## Hf2GeN4 [No. 62]
r²SCAN results
mass density: 10.52 g cm⁻³
formation energy ΔE_cp relative to the most competing phases: 228 meV atom⁻¹
cohesive energy (E_coh): 6.18 eV atom⁻¹

## TiRu3B2 [No. 6]
r²SCAN results
atomic volume: 11.4 Å³ per atom

## NbVS3 [No. 147]
r2SCAN+rVV10 results
atomic volume: 17.5 Å³ per atom

## LiHfPtAl [No. 216]
HSE06 results
theoretical bandgap energy: 1.81 eV

## TlGaO3 [R-3]
r²SCAN results
magnetic moment per atom: 0.00 μB per atom

## Ni2SnRuO6 [No. 166]
r2SCAN+U+rVV10 results
magnetic moment per atom: 0.00 μB per atom

## Co2PdIn2 [No. 139]
r²SCAN results
ΔH_f: -0.01 eV atom⁻¹

## Cs2HgPb [Cmcm], start: r²SCAN
G0W0 from r2SCAN results
min. E_g^dir (G0W0, r2SCAN start): 0.79 eV
energy of the minimum direct gap above E_g in r²SCAN-based G₀W₀: 0.00 eV